DFT results

HMe-amd adsorbed on Rh(111), HMe-amd: N,N'-dimethylacetamidine; rev-vdW-DF2; shortest N–Rh bond length between adsorbate and surface: 2.06 Å; shortest C–Rh bond length between adsorbate and surface: 2.06 Å; length of the longest C-N bond within the adsorbed species: 1.51 Å; adsorbate C–C bond length: 1.52 Å